Simulation summary

We ran transition-state theory on PBEsol on the Cu monomer at an A step (square microfacet) on Rh(111) (remark: the same calculation in r2SCAN+rVV10 missed its lab check on barriers) and found that its hopping rate per path along the step edge, at its foot, at 25 °C is 7600 s⁻¹, its hopping rate per path along the step edge, at its foot, at 100 °C is 450000 s⁻¹, its hopping rate per path along the step edge, at its foot, at 250 °C is 4.7e+07 s⁻¹ and its hopping rate per path along the step edge, at its foot, at 400 °C is 6.3e+08 s⁻¹.